Calculated properties

Ba7Sc(BO3)6 in R-3 by HSE -> theoretical bandgap energy 0.00 eV